| crystal | case | functional | remark | ¹¹⁵In NQCC (C_Q) [MHz] | EFG tensor asymmetry |
|---|---|---|---|---|---|
| amorphous InGaZnO4 | In atom (bonded to 5 O and 1 H; to 5 O without the defect; 1.88 Å from the defect) at an O vacancy holding one H (charge -1; as H on metal; the missing O was bonded to 3 In; nearest metals In at 1.9 Å, In at 2.0 Å, In at 2.2 Å, Zn at 3.0 Å and In at 3.1 Å) | DFT (r2SCAN) | such values missed their lab check, which had only other elements; a learned potential made the glass; it may ionize in a larger cell; metals trap two of the electrons, and in HSE06 such forms are almost never as stable as charge +1 | 157 | 0.58 |